Computed values

## SiPN3 [P21], gap: HSE06, wavelength: 589, thickness: 500
r²SCAN with independent particles and HSE06's gap, at 589 nm results
refractive index n at 589 nm (below the direct band gap): 1.97
birefringence at 589 nm (if below the direct band gap): 0.107

## Ga5As3Se3 [Pmm2]
DFT-r2SCAN results
ion-clamped dielectric constant (r²SCAN): 8.91

## Zr6N5 [C2/m]
r²SCAN, for the best-conducting or the mean polarisation results
remark: above a zero of ε1 at 3.88 eV that is too damped to count
energy of the lowest-lying plasmon mode for the most conducting or the mean polarization: 15.23 eV

## CuTiHf [P4/nmm]
the Boltzmann equation for a metal (on r²SCAN's electron-phonon coupling, with PBEsol's spin-orbit correction) results
r2SCAN electron mean free path at room temperature, including any spin-orbit correction: 5.9 nm
electron-phonon resistivity ρe-ph at room temperature: 38.00 μΩ·cm
300 K resistivity of 8-nm-wide square nanowires from r2SCAN, corrected for spin-orbit interaction where applicable: 50.7 μΩ·cm
τ_Drude (300 K, r2SCAN, SOC-corrected where applicable): 14.0 fs
resistivity along the most resistive direction divided by that along the least resistive (r²SCAN, any spin-orbit correction included): 2.30
lowest principal value of ρe-ph at room temperature from r2SCAN with any correction for spin-orbit interaction: 30.85 μΩ·cm

## barium yttrium oxide [Pnma]
r²SCAN+rVV10 results
V/N: 15.4 Å³/atom

## Ag3AsSe4 [Pmn21], spin polarisation off
r²SCAN+rVV10 results
V/N: 24.6 Å³/atom

## GeAs4O12 [Pbcn]
HSE06, on the structure from r²SCAN, of the electrons alone, at long wavelengths results
Δn (HSE06): 0.082
n (HSE06): 1.760

## Ru3Mo [P-6m2]
DFT-r2SCAN results
shear modulus: 151 GPa
modulus of elasticity in tension: 391 GPa

## ordered Mg0.5Hg0.5O [R-3m]
DFT-HSE06 results
calculated Eg^dir: 3.76 eV
ρ_calc: 7.95 g/cm³
energy above the convex hull of competing phases: 16 meV/atom

## carlfriesite (CaTe3O8)
DFT-HSE06 results
calculated Eg^dir: 3.95 eV
calculated Eg (with SOC): 3.86 eV
ρ_calc: 5.59 g/cm³
energy above the convex hull of competing phases: -9 meV/atom
measured: density 5.699 g/cm³ (carlfriesite, calculated from cell, X-ray)

## MgHgTe2 [I-42d]
r²SCAN+rVV10 results
shear modulus: 13 GPa
modulus of elasticity in tension: 35 GPa

## ordered Mg0.5Zn0.5SiAs2 [I-4], temperature: 600, bands: hse06, carriers: holes, doping: 19
r²SCAN's bands fitted to HSE06's (without spin-orbit coupling) results
HSE06 bandgap used in the calculation: 1.81 eV